DFT results

| Compound | Space group | System | Method | Remark | Result |
|---|---|---|---|---|---|
| vacancy-compensated Sr-doped HfO2 (monoclinic, P21/c) with 3.12% Sr on cation sites and 1.56% vacancies on O sites | - | in-plane cell vectors of the polar phase's (111) plane scaled by 0% biaxial strain, own orientation of lowest energy, one special quasi-random Hf31SrO63 cell | DFT (PBEsol) | not checked against measurements; the monoclinic phase is strongly distorted | relative energy with respect to the ferroelectric Pca2_1 film 40.8 meV per formula unit |
| methylated a-SiO2 representing SiOCH, with surface densities of 2.8 nm⁻² for Si-CH3 and 1.4 nm⁻² for OH | - | tricarbonyl(trimethylenemethane)ruthenium adsorbed on a full inhibitor layer of benzoic acid (bound by PhCOOH + OH* → C7H5O2* + H2O; 0.7 per nm²), simulation cell cross-section 1.45 nm² | optB88-vdW//r²SCAN+rVV10 | not checked against measurements; one patch of a glass that a learned potential made; the slab may have a lower form | energy of molecular adsorption, with negative values meaning bound -0.80 eV |
| Si (silicon) | Fd-3m, no. 227 | ordered Zn-for-Si substitution (1 per 16 Si sites), cell formula Si15Zn, SG F-43m, charge 0, shear plane (111), shear direction [11-2], other σ_ij = 0 | r2SCAN meta-GGA | - | volume strain ε_V under 1.4% applied shear strain 0.0 %; volume strain ε_V under 3.5% applied shear strain 0.0 %; volume strain ε_V under 7% applied shear strain -0.1 %; volume strain ε_V under 10.5% applied shear strain -0.3 %; volume strain ε_V under 14% applied shear strain -0.6 %; volume strain ε_V under 17.5% applied shear strain -1.0 % |
| wurtzite AlN with Sr on 12.5% of the cation sites and Sn on 12.5% of the cation sites | - | stress-free, one quasi-random Al36Sr6Sn6N48 cell | r2SCAN meta-GGA | - | open-circuit LA velocity along c, v_L^D 8.51 km/s |
| tetragonal (P42/nmc) ZrO2 with Si on 3.12% of the cation sites | - | stress-free, one quasi-random Zr31SiO64 cell | r²SCAN+rVV10 | - | cell volume divided by the number of cation sites 33.41 Å^3 |
| anatase TiO2 with 4 Ga for Ti and 2 O vacancies in 8 formula units | - | lowest arrangement found, stress-free, space group P1, the ideal anatase cell's axes a ≤ b | r²SCAN+rVV10 | this method missed its lab check; the anatase cell is probably only metastable; the anatase cell is partly reconstructed | ω_soft (E ∥ a) 263 1/cm; soft phonon frequency for polarization along b 199 1/cm; soft-mode frequency (E ∥ c) 236 1/cm; soft-mode fraction of the ionic dielectric constant along a 0.17; fraction of the b-axis ionic permittivity due to the soft mode 0.14; soft-mode fraction of the ionic dielectric constant along c 0.12 |
| (Mg, Zr)-codoped w-AlN with Mg on 25% and Zr on 25% of cation sites | - | unstressed single-domain crystal, disorder represented by a single Al24Mg12Zr12N48 quasirandom cell | HSE06 hybrid DFT | not checked against measurements | piezoelectric coefficient e33 3.27 C m⁻²; piezoelectric coefficient e31 -0.71 C m⁻²; piezoelectric coefficient e15 -0.24 C m⁻²; piezoelectric stress constant e31,f of a clamped thin film -3.29 C m⁻² |
| the gas-phase ion-pair formation e⁻ + Sn(SiMe3)Cl3 → Sn(SiMe3)Cl2⁺ + Cl⁻ + e⁻ | - | - | B2GP-PLYP-D3(BJ)//ωB97X-D3(BJ) | not checked against measurements | thermodynamic energy threshold E_thr at 0 K 7.12 eV |
| cubic Co (cobalt) | Fm-3m, no. 225 | freestanding [110]-oriented nanowire, 0.61 nm in diameter,, 7-atom repeat unit | DFT (PBEsol) | - | mean change in bond length after relaxation, relative to the as-cut structure -2.3 %; maximum wire width measured from nucleus to nucleus 4.7 Å |
| gas-phase reaction Ni(vtms)(CO)3 → Ni(CO)3 + SiMe3(vinyl) | - | vtms: vinyltrimethylsilane | a collision-limit estimate on PBE0-D3(BJ) | not checked against measurements | log10 of the upper-bound first-order rate constant (s⁻¹) in the high-pressure limit at 200 °C 10.7; log10 of the upper-bound first-order rate constant (s⁻¹) in the high-pressure limit at 300 °C 12.2 |
| Si3H8 bound to hydroxylated α-Al2O3(0001), areal density of bridging OH 15.3/nm² | - | molecular adsorbate, areal density 0.73 nm⁻² | RPBE-D3//r²SCAN+rVV10 | not checked against measurements | adsorption energy E_ads (negative = exothermic) -0.53 eV |
| chlorine-on-oxygen substitutional defect in amorphous indium-gallium-zinc oxide (In:Ga:Zn molar ratio of 1:4:1) | - | at an O site with original bond lengths of 1.83 and 1.87 Å (Ga–O) and 2.25 Å (In–O), E_F at the CBM, relative to ½Cl2 and ½O2 | HSE06 (relaxed in HSE06) | a learned potential made the glass; not checked against measurements; one site in one model | defect formation energy, q = +1 2.13 eV; defect formation energy, q = -1 3.11 eV |